compound & space group & case & functional & remark & result \\
\hline
FrCdICl$_2$ & P4/mmm, tetragonal & - & LDA & doubtful: it includes the strain energy of another functional's geometry & alloy formation enthalpy from the Pm$\bar{3}$m parent compounds FrCdCl$_3$ and FrCdI$_3$ 41.00 meV per atom \\
CuAgHgSnSe2Te2 & C2 & +0.8% biaxial strain in the (010) plane & r2SCAN & without LO-TO splitting & highest Γ-point phonon frequency 202 cm-1 \\